Calculated properties

Calculations on Ni3Sb(001) in P-4m2 (slab: large) with r²SCAN yield a ΔE_F* (r2SCAN) of 0.45 eV.
With r2SCANh, we obtain for TcCdAg23Sb7O32 in C2 (remark: the magnetic order is undecided) a magnetic moment of 0.05 μB per atom.